First-principles data

formula, space group, case, method, remark, result, measured
Sn4SiS4Se6, P3m1, -, DFT (LDA), doubtful: it includes the strain energy of another functional's geometry, ΔEf -0.37 eV/atom, -
face-centered cubic ruthenium, -, -, DFT-PBEsol, -, N(E) within ~0.2 eV of EF 1.040 states/eV per atom; average vF 6.962 10⁵ m/s; shear modulus (VRH average) 208.4 GPa; VRH-averaged elastic modulus E 520.3 GPa; elastic stiffness constant C11 527.6 GPa; elastic stiffness constant C12 253.4 GPa, "Ru (hcp, P63/mmc): shear modulus = 173 GPa (298 K, annealed), Young's modulus = 414 GPa (293 K, static)"
Co2Pd2Cu3, Imm2, -, DFT-PBEsol, -, N(E) within ~0.2 eV of EF 1.038 states/eV per atom; spin polarisation near the Fermi level -70.21 %; maximum site-projected spin moment 1.833 μ_B, -
HfMo₂TiO₈, "P2/m, monoclinic", -, SCAN, -, N(E) within ~0.4 eV of EF 0.296 states/eV per atom; spin polarisation near the Fermi level 99.41 %; maximum site-projected spin moment 1.722 μ_B, -
AgCN, R3m, -1% biaxial strain in the (11-20) plane, DFT (LDA), doubtful: it relaxed to a cell whose proportions differ from the given one's by over 8%, electron band mass 0.47 m0, -
ZrW2Se8, P-3m1, -, PET-OMat-S+D3(BJ) (machine-learned potential), -, atomic volume 28.1 Å³ per atom, -
Fe₂Al₂Si, "P3̄m1, trigonal", -, hybrid DFT (HSE06), -, atomic volume 12.7 Å³ per atom, -
Zr₄Ru₂NiGa, "R3̄m, rhombohedral", -, DFT (r2SCAN), -, lattice parameter a 4.630 Å; c-axis lattice parameter 22.68 Å; theoretical density 8.229 g/cm³; average nearest-neighbor distance ⟨dNN⟩ 2.774 Å; minimum first-shell distance around Ga 2.868 Å; first-shell Ga bond distance (max.) 3.258 Å, -